Calculated properties

hybrid DFT (HSE06) run on tetragonal TlAgAl2F8 in I4/mmm (remark: doubtful: it includes the strain energy of another functional's geometry) finished: alloy formation enthalpy from the P4/mmm parent compounds TlAlF4 and AgAlF4 = 0.166 meV per atom